GaMe3 adsorbed on α-cristobalite SiO2(101) with 4.9 Cl per nm², not dissociated, surface concentration 0.61E14 cm-2
functional: r2SCAN+rVV10
remark: not checked against measurements; at best metastable, as a reacted form is lower in r2SCAN+rVV10
Ead (negative values indicate attraction to the surface): -0.39 eV

fluorinated monoclinic HfO2(001), with 7.6 bridging F per nm², surface Hf atom (bonded to 4 O and 2 F, and to C of the adsorbate; 1.0 Å below the adsorbate-free surface's top heavy atom) beside intact adsorbed Ru(EtCp)2, coverage 0.95 per nm²
functional: r2SCAN on r2SCAN+rVV10 geometries
remark: one of several forms of this termination; the surface is metastable, as it has a lower form
Bader atomic charge q(Hf) in the electronic ground state: 2.64 e